Computed values

Within r2SCAN ΔSCF on r2SCAN+rVV10 geometries, an N atom (bonded to 2 C and Si, and to Hf of the surface) of intact adsorbed SiH3(NEt2) on a-HfO<sub>2</sub> with OH coverage of 6.7 nm⁻² (coverage 0.84 × 10¹⁴ cm⁻²) (remark: its lab check passed, but had no case like this; one small patch, and a learned potential made the glass) is found to have a N 1s core-level binding energy (CLBE, from the surface's pre-adsorption vacuum level, aligned to one measured peak) of 403.53 eV.

one F atom replacing one O atom in amorphous In-Ga-Zn oxide (In:Ga:Zn atomic ratio 3:1:2) (at an O site with original In–O bond lengths of 2.08, 2.16, 2.20 and 2.28 Å) was studied in HISS (remark: a learned potential made the glass; not checked against measurements; one site in one model; one of its charges may have a lower form), where its E<sub>c</sub> − ε(+/-) equals -0.45 eV.

The ligand transfer F* + SiBr(CH3)3 → Br* + SiF(CH3)3, which hands Br to a top Ga atom (originally bonded to 3 F and 2 O) on fluorinated β-Ga<sub>2</sub>O<sub>3</sub>(010), θ(F) = 11.6 nm⁻² (A = 1.37 nm² per surface cell) was studied in r2SCAN+rVV10 (remark: not checked against measurements; the surface is metastable, as it has a lower form), where its initial-state adsorption energy E<sub>ads</sub> (negative values indicate binding) equals -1.09 eV, its final-state energy before desorption, relative to the separated reactants equals -1.47 eV and its net reaction energy including product desorption, relative to the separated reactants, for the lowest-energy surface form found equals -1.01 eV.

Within HSE06, a Si atom (bonded to 1 O at 1.64 Å and 3 N at 1.75 to 1.78 Å; 3.6 Å from the defect's centre; 1.6 Å into the amorphous Si3N4 from the interface) at an N vacancy with added Cl (charge +2; 1.9 Å into the amorphous SiO2 from the interface) in a stack of SiO2 on Si3N4 (remark: one small model of the interface; atoms move off their sites) is found to have an IAO-derived net atomic charge q(Si) in the ground state of 1.54 e.

a free-standing (001) film of 6 cation layers cut from antipolar orthorhombic (Pbca) Hf0.5Zr0.5O2 (indexed on a 10.0 × 5.2 × 5.1 Å cell, Hf and Zr in alternate planes, at +1.5% biaxial strain, bare) was studied in r2SCAN on r2SCAN+rVV10 geometries (remark: not checked against measurements; it may have no barrier to the lower form; only metastable), where its surface energy (mean of both faces, relative to the equally strained crystal) equals 1.81 J/m^2, its ΔE vs. unstrained bulk m-phase (P21/c) equals 566.7 meV per cation and its magnitude of the vacuum-level step across the film equals 0.00 eV.

the oxidative attack of HO<sub>2</sub>⁻ on the Si–Si bond of the SiF<sub>3</sub>–SiH<sub>2</sub>SiH<sub>3</sub> cluster model of Si in water (microsolvated by 3 additional H2O, c(etchant) = 1 mol/L, oxidation in multiple steps) was studied in ωB97M-V/SMD//B3LYP-D4 (remark: this method missed its lab check), where its Gibbs energy of the fourth transition state relative to the separated reactants (2 Si-O bonds form, Si-Si breaks, O-O breaks and H transfer, 25 °C) equals -18.9 kJ/mol and its ΔG<sub>PC</sub> relative to isolated reactants (T = 25 °C) equals -599.0 kJ mol⁻¹.

Within r2SCAN with semicore states, a Ga atom (bonded to 5 O at 1.89 to 2.07 Å) in In-Ga-Zn oxide (amorphous, 3:2:1 metal atomic ratio) (sample 3, generated by quenching, no defect introduced) (remark: such values missed their lab check; a learned potential made the glass) is found to have a ⁷¹Ga NMR quadrupolar coupling parameter C_Q of 10.2 MHz.

Within detailed balance with unit sticking on optB88-vdW//rev-vdW-DF2, NO adsorbed on the Al-terminated NiAl(100) surface (remark: the same calculation in rev-vdW-DF2 missed its lab check on binding energies) is found to have a common logarithm of the desorption rate coefficient k<sub>des</sub> in s⁻¹ at 200 °C of -26.5, a common logarithm of the desorption rate coefficient k<sub>des</sub> in s⁻¹ at 300 °C of -18.9 and a common logarithm of the desorption rate coefficient k<sub>des</sub> in s⁻¹ at 400 °C of -13.6.